At the r2SCAN+U level, K2LaTi2OsO9 in P-3m1 shows a calculated band gap of 0.60 eV. At the r2SCAN+U level, RuWO4 in P-421m shows a calculated band gap of 0.36 eV. According to r²SCAN, cubic Ga4Fe3Ge3 in Im-3m, cubic has a calculated band gap of 0.00 eV. According to r2SCAN+rVV10, triclinic BiY3O6 in P1, triclinic has a calculated band gap of 2.77 eV.